Compound; Space group; Case; Method; Remark; Result; expt.
ZrGeO4; I41/a; B substituting for Ge, 1 in 8; DSH; -; "calculated max. energy gap near E_F 4.274 eV; calculated energy of the lowest unoccupied state relative to the highest occupied state 1.238 eV; total spin magnetic moment of the cell 1 Bohr magnetons; highest spin magnetic moment among all atomic sites 0.235 Bohr magnetons"; -
NiRhLaSi2; I-4m2, No. 119; (100) slab, 8.1 Å thick; DFT-PBEsol; -; surface energy per unit area 1.52 J/m2; -
Rb2Se5; C2/m, No. 12; (010) slab, 21.2 Å thick; DFT-r2SCAN; -; calculated energy gap 1.05 eV; -
Fe4CoSi; -; (101) film, about 11 Å thick (on the ordered crystal's own axes), with Os for the outermost Fe; DFT-r2SCAN; -; net spin moment 1.66 μB/atom; -
NiPt4Fe4Mn; P4mm, No. 99; -; SevenNet-0 (machine-learned potential); not the ground state; ΔH_f -0.14 eV/atom; -
Cu4Au3Mn; Pmma, No. 51; substitutional Fe on the Mn site, 1 out of 4; DFT-r2SCAN; -; "DOS within ~0.4 eV of E_F 0.351 states/eV per atom; spin polarization around the Fermi energy -19.91 %; total spin magnetic moment of the cell 16.3 Bohr magnetons; highest spin magnetic moment among all atomic sites 4.216 Bohr magnetons"; -
LaFeCN; P4/nmm; -; PET-OMat-S (machine-learned potential); -; bulk elastic modulus 168 GPa; -
epsilon-In2S3; -; substitutional Au on the In site, 1 out of 12; GW (G0W0@r2SCAN); -; "calculated max. energy gap near E_F 1.146 eV; calculated energy of the lowest unoccupied state relative to the highest occupied state 1.146 eV"; undoped In2S3 (β, I41/amd): band gap = 2.1 eV (indirect)